compound  system  functional  remark  quadrupole coupling C_Q of ¹⁷O [MHz]  field-gradient asymmetry η
a-InGaZnO₄ at a low density of 4.75 g/cm³  O atom (bonded to 2 Ga and 1 Zn; 2.84 Å from the defect) at an O vacancy holding one H (charge -1; as H on metal; the missing O was bonded to 2 In and 1 Ga; nearest metals Ga at 1.9 Å, In at 2.0 Å, In at 3.1 Å, Zn at 3.1 Å and In at 3.8 Å)  r²SCAN  such values missed their lab check; a learned potential made the glass; it may ionize in a larger cell; metals trap two of the electrons, and in HSE06 such forms are almost never as stable as charge +1  5.12  0.53